Compound & Symmetry & System & Functional & Remark & Work function Φ [eV] \\
\hline
HfZrSbAs & P-3m1 & (11-20) surface, 9.7 Å film & DFT-HSE06 & - & 3.98 \\
(010) Au4 La3 Sn2 surface & C2/m & thickness t = 4.7 Å & DFT-PBEsol & doubtful: this method may have relaxed the cell to another structure than the given one & 3.78 \\